Simulation summary

We ran r2SCAN on SrCa₃Pt [No. 5] and found that its volume is 36.5 Å³ per atom. When C₁₇H₁₅N₇O [No. 2] is calculated with r2SCAN+rVV10, the volume is 9.3 Å³ per atom. We ran r2SCAN+rVV10 on Rb3Sr2NpS6 [C2/m] and found that its volume is 29.3 Å³ per atom. When PaPt₂Zn [No. 166] is calculated with r2SCAN, the volume is 18.7 Å³ per atom. We ran r2SCAN on Ag6Au2Ga [C2/m] and found that its volume is 17.3 Å³ per atom. We ran r2SCAN on Ag2Au5Al3 [C2/c] and found that its volume is 16.9 Å³ per atom. We ran r2SCAN+rVV10 on NaLaPo₂ [No. 166] and found that its volume is 36.3 Å³ per atom. We ran r2SCAN on SrZnNpO₅ [No. 15] and found that its volume is 15.2 Å³ per atom.